Calculated properties

compound  case  functional  kinetic energy of the SiH centre-of-mass motion normal to the surface after 110.43 fs [eV]
H-terminated Si(111) (one H per surface Si atom)  recoil ejection of SiH from the surface, COM kick to SiH along the outward normal, E_recoil = 8.74 eV, 3 Si-Si bonds to slab, group's Si at depth 1.50 Å from topmost atom, A_cell = 1.15 nm², T = 0 K, one run  r2SCAN molecular dynamics  0.38